Simulation summary

compound; space group; system; theory; remark; result
hexagonal MoB4 (molybdenum tetraboride); P63/mmc, no. 194; -; PET-OMAD-S (machine-learned potential); -; B_0 261 GPa
tetragonal MgLa3Y2; P4/mmm, no. 123; -; vdW-DF2; -; lowest ω_opt(Γ) (< 0 if imaginary) 44.46 cm⁻¹
cubic SrLa2O4; Fd-3m, no. 227; -; PBEsol; -; lowest ω_opt(Γ) (< 0 if imaginary) 61.04 cm⁻¹
MnP-type WP; Pnma; +3% biaxial strain in the (001) plane; r2SCAN; -; "near-Fermi-level density of states (DOS, window half-width ≈ 0.2 eV) 0.431 states/eV per atom; strain-induced change in total energy 24.35 meV atom⁻¹; mean in-plane normal stress in the tension-positive convention 8.349 GPa"
orthorhombic PtAg2Cu; Cmmm, no. 65; -; HISS; -; "near-Fermi-level density of states (DOS, window half-width ≈ 0.2 eV) 0.238 states/eV per atom; Fermi velocity averaged over the Fermi surface 10.71 10⁵ m/s"
orthorhombic BaS2 (barium disulfide); Immm, no. 71; -; HSE06; -; E_f -1.56 eV atom⁻¹
BaSrIn; F-43m; -; r2SCAN; -; "near-Fermi-level density of states (DOS, window half-width ≈ 0.2 eV) 1.336 states/eV per atom; Fermi velocity averaged over the Fermi surface 2.149 10⁵ m/s; ħω_p (directional average) 2.164 eV; directionally averaged resistivity–mean free path product 28.32 10⁻¹⁶ Ω m²"
Ba3Zn2P4; C2/m; -; r2SCAN; -; "lattice constant a 16.58 Å; unit-cell parameter b 4.370 Å; c-axis lattice parameter 7.043 Å; theoretical density 4.744 g/cc; average nearest-neighbour interatomic distance 2.674 Å; lattice angle β of the conventional cell 113.9 deg"
trigonal InSbTeO6; P312, no. 149; -; HSE06; doubtful: two programs disagree under PBEsol; calculated band gap 2.12 eV
hexagonal WPt5; P-62m, no. 189; uniaxially strained by +1% along [1-100]; PBEsol; without LO-TO splitting; top zone-centre optical mode 189 cm⁻¹
monoclinic TaNbAsN; Pc, no. 7; -; r²SCAN+SOC; -; mean atomic volume 16.4 Å³/atom
NbRh; P4/mmm; -0.8% biaxial strain in the (100) plane; r2SCAN; -; "near-Fermi-level density of states (DOS, window half-width ≈ 0.2 eV) 0.782 states/eV per atom; Fermi velocity averaged over the Fermi surface 6.289 10⁵ m/s; strain-induced change in total energy 2.610 meV atom⁻¹; mean in-plane normal stress in the tension-positive convention -3.325 GPa"